Simulation summary

AsNb2P (Pc), (010) slab, 14.3 Å film; HSEsol (remark: doubtful: the step to a band edge, which was taken from another method's bands, may not hold here); calculated Eg^dir: 0.272 eV